First-principles data

| Crystal | Space group | Functional | Minimum Ga–Ge interatomic distance [Å] | Minimum Sc–Ge interatomic distance [Å] |
|---|---|---|---|---|
| Ga2Sc3Ge3 | I4cm, tetragonal | r2SCAN | 2.58 | 2.59 |